{"formula": "CaMgRh₂Ge₂", "sg": "P3̄m1, #164", "xc": "HSE06", "computed band-gap energy [eV]": 0.00}
{"formula": "HfZrO", "sg": "P3m1, #156", "case": "applied [0001]–[11̄00] shear of +2.4%", "xc": "r2SCAN", "N(E) within ~0.2 eV of E_F [states/eV per atom]": 0.248, "⟨v_F⟩ [10⁵ m/s]": 6.174, "direction-averaged Drude plasma frequency [eV]": 4.221, "direction-averaged ρλ [10⁻¹⁶ Ω m²]": 18.70, "total energy per atom referenced to zero strain [meV atom⁻¹]": 3.152, "tangential stress [GPa]": 2.660}